First-principles data

When an Al–Cr defect pair (Al(Si)–Cr(i)) in Si (net magnetization 4 μB (q = +1), 5 μB (q = 0)) is calculated with DD-r2SCAN (remark: the carrier changes its orbital on the way; such barriers missed their lab check, and real ones can be far lower), the Marcus activation energy for hole capture by the defect in charge state 0 is 0.17 eV.